Simulation summary

We ran PBE on tetragonal Ta-Mo compound TaMo2 (space group I4/mmm) (fixed WMo2 cell) and found that its K0 is 280 GPa.